## Ge-substituted AlN (P63mc, Al-site dopant fraction 1.39%, dopant density 6.7×10²⁰ cm⁻³), periodically repeated neutral dopants, lattice constants fixed at the undoped r2SCAN values, no SOC
DFT-r2SCAN results
remark: not checked against measurements
calculated centroid of the majority-spin Ge s-derived in-gap level, measured from the valence band maximum: 3.87 eV
calculated lowest energy of the majority-spin Ge s-like state in the forbidden gap, measured from the valence-band maximum: 3.76 eV
calculated maximum energy of the majority-spin Ge s-derived gap states above the VBM: 3.90 eV
occupation of the Ge s level in the gap, majority spin: 100 %
fraction of the majority-spin Ge s in-gap state localized on Ge: 34 %